## α-cristobalite SiO2(101) with 4.9 single silanols per nm², band of the umbrella of CH3 bonded to C (2 modes per cell) at the reacting site after the step O-HfCl3* + iPrOH → O-HfCl2(OiPr)* + HCl (earlier: HfCl4 binds at O-H and loses Cl as HCl), 1.6 nm² cell
r2SCAN+rVV10 results
remark: not checked against measurements; the product may have lower forms
IR intensity per cell with the field normal to the surface: 7.8 km/mol

## parallel AlSe bilayer (GaSe prototype) translating from AbbA BccB to AbbA CaaC stacking, sites lettered from the bottom, anions in capitals
optB86b-vdW results
remark: not checked against measurements; sensitive to the choice of valence shells
binding energy per area between adjacent layers: 18.88 meV Å⁻²
barrier height along the sliding path: 13.25 meV per unit cell
barrier height per unit area along the sliding path: 1.088 meV Å⁻²
max. interlayer shear stress: 252 MPa

## V_N near the Si3N4/GaN(1-100) interface, 1.3 Å into the amorphous Si3N4 from interface 2, at a site bonded to 3 Si
r2SCAN results
remark: one site in one model; the defect moves or rebonds away from this site; not converged with the cell's size; the same calculation in HSE06 missed its lab check
Hubbard U of the defect level, U_eff, with q = +2 as the middle charge state: -0.01 eV
Hubbard U of the defect level, U_eff, with q = +1 as the middle charge state: 2.05 eV

## H/Ge(100)-(2×1) (1 ML, one H per dimer atom), Mg atom (in C5H5Mg; bonded to 5 C, and to Ge of the surface) of the adsorbed product of the step Ge-H* + MgCp2 → Ge-Mg(C5H5)* + CpH, coverage 0.78 per nm²
r2SCAN on r2SCAN+rVV10 geometries results
remark: the product may have lower forms
Bader atomic charge q(Mg) in the electronic ground state: 1.52 e
Q_Bader of Mg (final state, incl. core-hole charge): 1.39 e
number of electrons gained by the adsorbate on core-hole formation from Bader analysis, which overestimates the charge transfer: 0.80